Simulation summary

orthorhombic Sc₃InCr₂O₁₂ (Amm2)
functional: evGW0@PBEsol
strong optical absorption onset E_onset at 10 μm⁻¹: 4.866 eV
reflectance R at λ = 589 nm: 13.78 %
refractive index at 589 nm: 2.181
imaginary part of the refractive index at 589 nm: 0.000
refractive index at 193 nm: 2.444
imaginary part of the refractive index at 193 nm: 0.864

Y2Nb2C3 (P-1), neutral C vacancy (next to 2 Nb), 35-atom cell
functional: optB88-vdW
near-Fermi-level density of states (DOS, window half-width ≈ 0.4 eV): 0.562 states/eV per atom

tetragonal AgCu₂ (I4/mmm), (110) surface, film 5.7 angstroms in thickness
functional: EAM (force field)
γ_surf: 1.2 J m-2

orthorhombic Pd₂Al (Pnma), Mn(Al), 1 in every 8 substituted
functional: r2SCAN
near-Fermi-level density of states (DOS, window half-width ≈ 0.4 eV): 0.346 states/eV per atom
degree of spin polarisation around E_F: 0.28 %
total magnetization of the cell: 4.491 Bohr magnetons
maximum site-projected spin moment: 4.011 Bohr magnetons